Simulation summary

crystal & symmetry & case & functional & result \\
\hline
tetragonal CoMn₂Zn & P4mm & - & r2SCAN & volumetric mass density 7.46 g/cc; formation energy with respect to competing phases 77 meV per atom; atomization energy per atom 3.27 eV/atom; electronic density of states at the Fermi level N(EF) 0.35 per eV per atom \\
triclinic FeP₅Si₃ & P1 & - & r2SCAN+rVV10 & magnetization M 0.1 Bohr magnetons per atom \\
triclinic Hf₂MoO₅ & P-1 & - & r2SCAN & magnetization M 0.0 Bohr magnetons per atom \\
SrYAlTiO6 & Pc & - & r2SCAN & modulus of rigidity 110 GPa; Young's modulus of elasticity 279 GPa \\
tetragonal B₃CoFe₄ & I4/mcm & - & PBEsol & compression modulus 265 GPa \\
orthorhombic CsO₂Tl & Fdd2 & - & r2SCAN & magnetization M 0.0 Bohr magnetons per atom \\
tetragonal Fe₄Ni₃PtSi₁₆ & I4/mmm & - & r2SCAN & calculated band gap Eg 0.0 eV \\
triclinic H₃Mn₄O₈ & P1 & - & r2SCAN+U & heat of formation -1.7 eV/atom \\
triclinic Na₄SSe₄W & P-1 & spin-paired calculation & r2SCAN & heat of formation -0.9 eV/atom \\
rhombohedral Ba₃O₆Se & R-3 & - & r2SCAN & volumetric mass density 6.15 g/cc; formation energy with respect to competing phases 2 meV per atom; atomization energy per atom 4.79 eV/atom \\
CrFe3As3 & Cm & - & r2SCAN+rVV10 & volumetric mass density 7.02 g/cc; formation energy with respect to competing phases 67 meV per atom; atomization energy per atom 4.09 eV/atom; electronic density of states at the Fermi level N(EF) 0.50 per eV per atom \\
RuO3 & P21/c & - & HSE06+D3 & volume 11 A^3/atom \\